Calculated properties

Calculations on Ti replacing Mo adjacent to C replacing S in 2H-MoS<sub>2</sub> (P6<sub>3</sub>/mmc) (2H polytype, at the measured lattice, charge 0, Cs symmetry) with GGA-PBEsol yield an average C–Mo bond length over 2 bonds to the defect C of 1.999 angstrom.